First-principles data

Calculations on the band of the Si-O stretch of OH bonded to Hf and Si (one mode per cell) at the reacting site after the step O-H* + HfI4 → O-HfI3* + HI on Q³ α-cristobalite SiO2(101) surface (4.9 SiOH nm⁻²) (supercell cross-section 1.6 nm²) with DFT-PBEsol (remark: not checked against measurements; the product may have lower forms; less sure, as it couples to atoms that were held; rough, from few k-points) yield an IR intensity per cell summed over both in-plane directions of 390 km/mol.
Calculations on the band of the N-C stretch of CH3 bonded to N (mixed with the N-C stretch of CH2 bonded to C and N; rock of CH3 bonded to N; the higher in wavenumber of 2 such; one mode per cell) at the reacting site after the step Hf(NEtMe)4 → Hf(NEtMe)3* + NEtMe* on bare buckled-dimer Si(100)-p(2×2) surface (supercell cross-section 1.2 nm²) with DFT-PBEsol (remark: not checked against measurements; the product may have lower forms; rough, from few k-points) yield an IR intensity per cell summed over both in-plane directions of 40 km/mol.
With DFT-PBEsol, we obtain for the band of the Si-N stretch of N bonded to two C and Si (mixed with the symmetric N-C stretch of CH3 bonded to N; one mode per cell) at the reacting site after the step SiMe3(NMe2) → SiMe3* + NMe2* on bare β-Si3N4(0001) (1.5 nm² cell) (remark: not checked against measurements; the product may have lower forms; rough, from few k-points) an IR intensity per cell summed over both in-plane directions of 72 km/mol.
With DFT-PBEsol, we obtain for the band of the O-H stretch of weakly hydrogen-bonded OH bonded to Ga (one mode per cell) at the reacting site before the step O-H* + Si(OEt)4 → O-Si(OEt)3* + EtOH on a-InGaZnO4 terminated by OH at an areal density of 6.9 nm⁻² (supercell cross-section 1.2 nm²) (remark: not checked against measurements; one small patch, and a learned potential made the glass) an infrared band strength per cell for out-of-plane polarisation of 0.0 km/mol.